1. monoclinic ZrO2 (space group P21/c), Ru on Zr's site, charge -3, spin 1/2, about C1 symmetry, nucleus: Ru with 4 O at 1.98 to 2.13 Å and 2 Zr at 2.68 to 2.79 Å, part of the defect and with the most spin: HSE06 (remark: transition-metal guests' couplings missed their lab check; this charge is never the stable one; the orbital term is left out, and may be large) principal value of A(¹⁰¹Ru) closest to zero -1.44 MHz, A(¹⁰¹Ru) principal component of intermediate magnitude 20.9 MHz, ¹⁰¹Ru A-tensor eigenvalue with the largest absolute value 109 MHz, core-polarisation contribution to A$_{iso}$(Ru-101) 21.7 MHz